DFT results

When CH3CH(CH3)NCHCNC(CH3)CH3 on the Co/Si-terminated (110) surface of CoSi2 is calculated with RPBE//rev-vdW-DF2 (remark: the same calculation in rev-vdW-DF2 missed its lab check), the ΔE_form with CH4, NH3 and H2 gases as the energy reference is 9.86 eV.
We ran HISS on V_O containing one H in amorphous In_3W_1Zn_2O_x (averaged over sites, E_F = CBM, ½O2 and ½H2 references) (remark: a learned potential made the glass; not checked against measurements; single trapped electrons weren't searched, and may be lower in hybrids) and found that its E_form, charge state +1 is 3.97 eV.